Computed values

r²SCAN predicts that the (010) surface of monoclinic Rb2HOCl (space group P21/m, monoclinic) (6.6 Å film) has a surface energy per unit area of 0.27 J/m².

GGA-PBEsol gives the (001) surface of monoclinic MgBi2 (space group C2/m, monoclinic) (8.6 Å film) a surface energy per unit area of 0.30 J/m².

GGA-PBEsol gives the (10-10) surface of hexagonal Sc3Ru2PdIn3 (space group P-62m, hexagonal) (13.2 Å film) a surface energy per unit area of 1.48 J/m².

r²SCAN predicts that the (100) surface of Pb2CdSSe2 (space group I4mm) (8.4 Å film) has a surface energy per unit area of 0.24 J/m².

PET-MAD-S 1.6 (machine-learned potential) gives the (100) surface of tetragonal SrPd2GaSi (space group P4/nmm, tetragonal) (8.6 Å film) a surface energy per unit area of 1.00 J/m².

WC predicts that the (11-20) surface of rhombohedral LuTlPo2 (space group R-3m, rhombohedral) (4.4 Å film) (remark: doubtful: it includes the strain energy of another functional's geometry) has a surface energy per unit area of 0.38 J/m².

vdW-DF-cx predicts that the (110) surface of tetragonal NiCuZnAl (space group P4mm, tetragonal) (8.2 Å film) (remark: doubtful: it includes the strain energy of another functional's geometry) has a surface energy per unit area of 1.68 J/m².

HSE predicts that the (110) surface of Ta3Au (space group P4/mmm) (9.5 Å film) (remark: doubtful: it includes the strain energy of another functional's geometry) has a surface energy per unit area of 2.31 J/m².

SG4 predicts that the (100) surface of monoclinic Ca2Ni2Ga3 (space group C2/m, monoclinic) (13.4 Å film) (remark: doubtful: it includes the strain energy of another functional's geometry) has a surface energy per unit area of 1.15 J/m².

r2SCAN+SOC predicts that the (100) surface of Sc5As4S (space group I4/m) (8.5 Å film) (remark: doubtful: it includes the strain energy of another functional's geometry) has a surface energy per unit area of 1.03 J/m².

r2SCAN+SOC gives the (11-20) surface of trigonal CsTlTe (space group P3m1, trigonal) (14.9 Å film) a surface energy per unit area of 0.13 J/m².

optB88-vdW predicts that the (11-20) surface of trigonal K2AgCoH6 (space group P-3m1, trigonal) (8.4 Å film) (remark: doubtful: it includes the strain energy of another functional's geometry) has a surface energy per unit area of 0.48 J/m².

r²SCAN gives the (10-10) surface of LaPdIn (space group P-62m) (6.6 Å film) a surface energy per unit area of 1.10 J/m².

DFT-LDA gives the (100) surface of monoclinic Y5SiSe5 (space group C2/m, monoclinic) (12.1 Å film) (remark: doubtful: it includes the strain energy of another functional's geometry) a surface energy per unit area of 1.37 J/m².

MACE-MPA-0 (machine-learned potential) gives the (100) surface of tetragonal YCuSb2 (space group P4/nmm, tetragonal) (10.6 Å film) a surface energy per unit area of 0.70 J/m².

r2SCAN+SOC gives the (0001) surface of La2Pd6Zn (space group P-3m1) (11.7 Å film) a surface energy per unit area of 1.02 J/m².

PET-OMAD-S (machine-learned potential) predicts that the (11-20) surface of hexagonal BaCuSi (space group P-6m2, hexagonal) (10.3 Å film) has a surface energy per unit area of 0.75 J/m².

HSE gives the (110) surface of monoclinic Sr4Cu2Al3 (space group C2/m, monoclinic) (15.5 Å film) (remark: doubtful: it includes the strain energy of another functional's geometry) a surface energy per unit area of 0.66 J/m².

GGA-PBEsol predicts that the (11-20) surface of trigonal RbMnVBr6 (space group P312, trigonal) (13.3 Å film) has a surface energy per unit area of 0.14 J/m².

HSE predicts that the (010) surface of monoclinic NbRh (space group P21/m, monoclinic) (11.4 Å film) (remark: doubtful: it includes the strain energy of another functional's geometry) has a surface energy per unit area of 2.55 J/m².

r²SCAN predicts that the (010) surface of orthorhombic Sr5Ca (space group Pmmn, orthorhombic) (6.2 Å film) has a surface energy per unit area of 0.45 J/m².

PET-OMAD-S (machine-learned potential) predicts that the (100) surface of orthorhombic Nb2WTiO8 (space group Cmmm, orthorhombic) (3.4 Å film) has a surface energy per unit area of 1.24 J/m².

PET-MAD-S 1.6 (machine-learned potential) gives the (11-20) surface of rhombohedral ordered Rb2S0.5Se0.5 (space group R-3m, rhombohedral) (5.5 Å film) a surface energy per unit area of 0.24 J/m².

r²SCAN predicts that the (11-20) surface of rhombohedral SrCa8Pd6 (space group R-3, rhombohedral) (8.6 Å film) has a surface energy per unit area of 0.75 J/m².